DFT results

Formula  Space group  System  Functional  Magnetization M [μB per atom]
FeBi2F8  C2/m  (100) surface, 9.3 Å film  DFT (r2SCAN)  0.4
YMn2B2  I4/mmm  (100) surface, 3.4 Å film  PBEsol+SOC  1.1